At the HSE06 hybrid DFT level, the vacancy-Al pair (V_O–Al_Zr) in baddeleyite (zirconium(IV) oxide) (charge 0, spin 1/2, on the O site with 3 Zr at a mean 2.09 Å, about C1 symmetry, nucleus: Zr with 6 O at 2.04 to 2.26 Å, with the most spin) (remark: not checked against measurements) shows a quadrupole coupling eQVzz/h of ⁹¹Zr of -49.9 MHz and a field-gradient asymmetry η of 0.58.